formula, system, functional, remark, ¹¹⁵In C_Q [MHz]
melt-quenched amorphous InGaZnO₄ (quench rate 270 K/ps), "In atom (bonded to 6 O at 2.13 to 2.24 Å), melt-quench model no. 4, without defects", LAK on r2SCAN geometries, "such values missed their lab check, which had only other elements; a learned potential made the glass", -149